Task: estimate the r²SCAN+rVV10 result for Cr1 Rb1 Se4 Sn1 (space group Pm).
Answer: m*_DOS (electrons) 0.84 mₑ, effective DOS Nc (T = 300 K) 1.9e+19 per cm³, energy distance to the next-lowest conduction band with the same spin orientation 1.11 eV, mh* 1.0 mₑ, hole density-of-states effective mass 3.6 mₑ and hole effective density of states (Nv) at room temperature 1.7e+20 per cm³

Q: What does r²SCAN+rVV10 give for Bi1 La2 Se6 Tl3 (space group C2/m)?
A: The m*_DOS (electrons) is 0.30 mₑ, the effective DOS Nc (T = 300 K) is 4.1e+18 per cm³, the energy difference between the first and second conduction bands is 0.72 eV, the mh* is 0.48 mₑ, the hole density-of-states effective mass is 0.48 mₑ and the hole effective density of states (Nv) at room temperature is 8.3e+18 per cm³.

Q: What does r²SCAN+U give for Co1 O12 S3 Ti1 (space group Cc)?
A: The m*_DOS (electrons) is 10 mₑ, the effective DOS Nc (T = 300 K) is 8.4e+20 per cm³, the energy distance to the next-lowest conduction band with the same spin orientation is 0.00 eV, the mh* is 43 mₑ, the hole density-of-states effective mass is 16 mₑ and the hole effective density of states (Nv) at room temperature is 1.7e+21 per cm³.

Task: estimate the r²SCAN+rVV10 result for Ca3 Cl8 Ge1 (space group R3̄m).
Answer: m*_DOS (electrons) 1.3 mₑ, effective DOS Nc (T = 300 K) 3.7e+19 per cm³, energy difference between the first and second conduction bands 0.73 eV, mh* 2.3 mₑ, hole density-of-states effective mass 8.3 mₑ and hole effective density of states (Nv) at room temperature 6e+20 per cm³

Task: estimate the r²SCAN+rVV10 result for Cs1 Lu1 Mg1 Se3 (space group Cmcm).
Answer: m*_DOS (electrons) 0.69 mₑ, effective DOS Nc (T = 300 K) 1.4e+19 per cm³, energy difference between the first and second conduction bands 0.30 eV, mh* 0.96 mₑ, hole density-of-states effective mass 1.6 mₑ and hole effective density of states (Nv) at room temperature 4.9e+19 per cm³

Task: estimate the r2SCAN meta-GGA result for Sr5(PO4)3Cl (space group P63/m).
Answer: m*_DOS (electrons) 0.49 mₑ, effective DOS Nc (T = 300 K) 8.5e+18 per cm³, energy difference between the first and second conduction bands 0.67 eV, mh* 7.1 mₑ, hole density-of-states effective mass 9.9 mₑ and hole effective density of states (Nv) at room temperature 7.9e+20 per cm³

Task: estimate the r²SCAN+rVV10 result for Sr2SeAt2 (space group P-3m1).
Answer: m*_DOS (electrons) 1.4 mₑ, effective DOS Nc (T = 300 K) 4.3e+19 per cm³, energy difference between the first and second conduction bands 1.74 eV, mh* 1.3 mₑ, hole density-of-states effective mass 2.1 mₑ and hole effective density of states (Nv) at room temperature 7.6e+19 per cm³

Q: What does r2SCAN meta-GGA give for As3 Y1 Zn3 (space group P6₃/mmc)?
A: The m*_DOS (electrons) is 1.8 mₑ, the effective DOS Nc (T = 300 K) is 6.3e+19 per cm³, the energy difference between the first and second conduction bands is 0.00 eV, the mh* is 0.39 mₑ, the hole density-of-states effective mass is 0.65 mₑ and the hole effective density of states (Nv) at room temperature is 1.3e+19 per cm³.

Q: What does r2SCAN meta-GGA give for Ag2P2O7 (space group C2/c)?
A: The m*_DOS (electrons) is 3.8 mₑ, the effective DOS Nc (T = 300 K) is 1.9e+20 per cm³, the energy distance to the next-lowest conduction band with the same spin orientation is 0.12 eV, the separation between the spin-up and spin-down conduction band minima is 0.04 eV, the mh* is 2.7 mₑ and the hole density-of-states effective mass is 3.5 mₑ.

Task: estimate the r²SCAN+U result for F8 Mn3 O1 (space group Cc).
Answer: m*_DOS (electrons) 3.6 mₑ, effective DOS Nc (T = 300 K) 1.7e+20 per cm³, energy distance to the next-lowest conduction band with the same spin orientation 0.00 eV, separation between the spin-up and spin-down conduction band minima 1.83 eV, mh* 5.7 mₑ and hole density-of-states effective mass 4.5 mₑ

Task: estimate the r²SCAN+U result for NaInWF6 (space group P-31c).
Answer: m*_DOS (electrons) 15 mₑ, effective DOS Nc (T = 300 K) 1.4e+21 per cm³, energy distance to the next-lowest conduction band with the same spin orientation 0.00 eV, separation between the spin-up and spin-down conduction band minima 0.92 eV, mh* 2.0 mₑ and hole density-of-states effective mass 1.9 mₑ

Task: estimate the r2SCAN meta-GGA result for Co2 Ga1 Nb2 Sb1 (space group I4̄2d).
Answer: m*_DOS (electrons) 0.98 mₑ, effective DOS Nc (T = 300 K) 2.4e+19 per cm³, energy difference between the first and second conduction bands 0.00 eV, mh* 0.69 mₑ, hole density-of-states effective mass 1.1 mₑ and hole effective density of states (Nv) at room temperature 3.1e+19 per cm³

Task: estimate the r²SCAN+rVV10 result for B1 Rb1 Se3 Tl2 (space group P2₁/m).
Answer: m*_DOS (electrons) 1.0 mₑ, effective DOS Nc (T = 300 K) 2.6e+19 per cm³, energy difference between the first and second conduction bands 0.39 eV, mh* 0.66 mₑ, hole density-of-states effective mass 0.98 mₑ and hole effective density of states (Nv) at room temperature 2.4e+19 per cm³

Q: What does r2SCAN meta-GGA give for Sr2LaBiO6 (space group P21/c)?
A: The m*_DOS (electrons) is 0.63 mₑ, the effective DOS Nc (T = 300 K) is 1.3e+19 per cm³, the energy difference between the first and second conduction bands is 0.35 eV, the mh* is 2.7 mₑ, the hole density-of-states effective mass is 3.4 mₑ and the hole effective density of states (Nv) at room temperature is 1.6e+20 per cm³.

Q: What does r2SCAN meta-GGA give for Ba2La2ZnW2O12 (space group R-3)?
A: The m*_DOS (electrons) is 9.2 mₑ, the effective DOS Nc (T = 300 K) is 7e+20 per cm³, the energy difference between the first and second conduction bands is 0.05 eV, the mh* is 5.3 mₑ, the hole density-of-states effective mass is 14 mₑ and the hole effective density of states (Nv) at room temperature is 1.4e+21 per cm³.

Q: What does r2SCAN meta-GGA give for Bi7Ru3O18 (space group Cm)?
A: The m*_DOS (electrons) is 2.3 mₑ, the effective DOS Nc (T = 300 K) is 9e+19 per cm³, the energy distance to the next-lowest conduction band with the same spin orientation is 0.20 eV, the mh* is 1.1 mₑ, the hole density-of-states effective mass is 1.3 mₑ and the hole effective density of states (Nv) at room temperature is 3.7e+19 per cm³.

Q: What does r2SCAN meta-GGA give for F6 K2 Zr1 (space group C2/c)?
A: The m*_DOS (electrons) is 10 mₑ, the effective DOS Nc (T = 300 K) is 8.5e+20 per cm³, the energy difference between the first and second conduction bands is 0.21 eV, the mh* is 13 mₑ, the hole density-of-states effective mass is 16 mₑ and the hole effective density of states (Nv) at room temperature is 1.5e+21 per cm³.

Q: What does r2SCAN meta-GGA give for Ag1 F1 O4 Ru1 (space group C2/m)?
A: The m*_DOS (electrons) is 3.8 mₑ, the effective DOS Nc (T = 300 K) is 1.9e+20 per cm³, the energy difference between the first and second conduction bands is 0.01 eV, the mh* is 1.5 mₑ, the hole density-of-states effective mass is 6.9 mₑ and the hole effective density of states (Nv) at room temperature is 4.6e+20 per cm³.

Task: estimate the r2SCAN meta-GGA result for K1 O12 P4 Sm1 (space group C2/c).
Answer: m*_DOS (electrons) 0.52 mₑ, effective DOS Nc (T = 300 K) 9.5e+18 per cm³, energy difference between the first and second conduction bands 0.37 eV, mh* 7.2 mₑ, hole density-of-states effective mass 8.7 mₑ and hole effective density of states (Nv) at room temperature 6.5e+20 per cm³

Task: estimate the r²SCAN+rVV10 result for Ce1 La3 Na4 S8 (space group R3̄m).
Answer: m*_DOS (electrons) 1.0 mₑ, effective DOS Nc (T = 300 K) 2.6e+19 per cm³, energy distance to the next-lowest conduction band with the same spin orientation 0.00 eV, separation between the spin-up and spin-down conduction band minima 0.06 eV, hole density-of-states effective mass 18 mₑ and hole effective density of states (Nv) at room temperature 1.9e+21 per cm³

Q: What does r2SCAN meta-GGA give for monoclinic Rb₂MoO₄?
A: The m*_DOS (electrons) is 3.8 mₑ, the effective DOS Nc (T = 300 K) is 1.9e+20 per cm³, the energy difference between the first and second conduction bands is 0.08 eV, the mh* is 6.9 mₑ, the hole density-of-states effective mass is 5.4 mₑ and the hole effective density of states (Nv) at room temperature is 3.1e+20 per cm³.

Q: What does r2SCAN meta-GGA give for Ag2SeF6 (space group P42/mnm)?
A: The m*_DOS (electrons) is 7.4 mₑ, the effective DOS Nc (T = 300 K) is 5.1e+20 per cm³, the energy difference between the first and second conduction bands is 0.00 eV, the mh* is 2.7 mₑ, the hole density-of-states effective mass is 6.0 mₑ and the hole effective density of states (Nv) at room temperature is 3.7e+20 per cm³.

Q: What does r²SCAN+U give for Fe1 O6 Sr2 Ta1 (space group P2₁/c)?
A: The m*_DOS (electrons) is 7.0 mₑ, the effective DOS Nc (T = 300 K) is 4.6e+20 per cm³, the energy distance to the next-lowest conduction band with the same spin orientation is 0.00 eV, the mh* is 1.6 mₑ, the hole density-of-states effective mass is 1.9 mₑ and the hole effective density of states (Nv) at room temperature is 6.5e+19 per cm³.

Task: estimate the r²SCAN+rVV10 result for (H3O)Br·H2O (space group P21/c).
Answer: m*_DOS (electrons) 0.39 mₑ, effective DOS Nc (T = 300 K) 6.1e+18 per cm³, energy difference between the first and second conduction bands 1.29 eV, mh* 2.7 mₑ, hole density-of-states effective mass 5.3 mₑ and hole effective density of states (Nv) at room temperature 3.1e+20 per cm³

Q: What does r²SCAN+rVV10 give for Cd4BeTe5 (space group I-4)?
A: The m*_DOS (electrons) is 0.12 mₑ, the effective DOS Nc (T = 300 K) is 1.1e+18 per cm³, the energy difference between the first and second conduction bands is 2.06 eV, the mh* is 0.60 mₑ, the hole density-of-states effective mass is 1.5 mₑ and the hole effective density of states (Nv) at room temperature is 4.5e+19 per cm³.

Task: estimate the r²SCAN+rVV10 result for SrSn2Se4 (space group I222).
Answer: m*_DOS (electrons) 1.0 mₑ, effective DOS Nc (T = 300 K) 2.7e+19 per cm³, energy difference between the first and second conduction bands 0.55 eV, mh* 0.91 mₑ, hole density-of-states effective mass 2.9 mₑ and hole effective density of states (Nv) at room temperature 1.2e+20 per cm³

Q: What does r²SCAN+U give for Mg3 Ni3 O8 Pt1 (space group R3̄m)?
A: The m*_DOS (electrons) is 1.8 mₑ, the effective DOS Nc (T = 300 K) is 6.1e+19 per cm³, the energy distance to the next-lowest conduction band with the same spin orientation is 0.55 eV, the mh* is 2.8 mₑ, the hole density-of-states effective mass is 6.2 mₑ and the hole effective density of states (Nv) at room temperature is 3.9e+20 per cm³.

Task: estimate the r²SCAN+U result for As2 Co2 O8 Ra1 (space group R3̄).
Answer: m*_DOS (electrons) 0.25 mₑ, effective DOS Nc (T = 300 K) 3.1e+18 per cm³, energy distance to the next-lowest conduction band with the same spin orientation 1.86 eV, separation between the spin-up and spin-down conduction band minima 0.19 eV, mh* 15 mₑ and hole density-of-states effective mass 15 mₑ

Task: estimate the r²SCAN+rVV10 result for Tl3ErTm2Te6 (space group C2/m).
Answer: m*_DOS (electrons) 2.7 mₑ, effective DOS Nc (T = 300 K) 1.1e+20 per cm³, energy difference between the first and second conduction bands 0.16 eV, mh* 0.22 mₑ, hole density-of-states effective mass 0.22 mₑ and hole effective density of states (Nv) at room temperature 2.6e+18 per cm³

Task: estimate the r²SCAN+rVV10 result for Bi1 In2 S4 (space group P4/nnc).
Answer: m*_DOS (electrons) 1.3 mₑ, effective DOS Nc (T = 300 K) 3.7e+19 per cm³, energy difference between the first and second conduction bands 0.04 eV, mh* 2.2 mₑ, hole density-of-states effective mass 3.6 mₑ and hole effective density of states (Nv) at room temperature 1.7e+20 per cm³

Q: What does r²SCAN+rVV10 give for H1 N1 Si2 Sr6 (space group P2₁/c)?
A: The m*_DOS (electrons) is 0.43 mₑ, the effective DOS Nc (T = 300 K) is 7.2e+18 per cm³, the energy difference between the first and second conduction bands is 0.06 eV, the mh* is 0.80 mₑ, the hole density-of-states effective mass is 1.6 mₑ and the hole effective density of states (Nv) at room temperature is 5.2e+19 per cm³.

Q: What does r²SCAN+rVV10 give for IrI3 (space group R-3)?
A: The m*_DOS (electrons) is 7.9 mₑ, the effective DOS Nc (T = 300 K) is 5.5e+20 per cm³, the energy difference between the first and second conduction bands is 0.00 eV, the mh* is 1.5 mₑ, the hole density-of-states effective mass is 4.6 mₑ and the hole effective density of states (Nv) at room temperature is 2.5e+20 per cm³.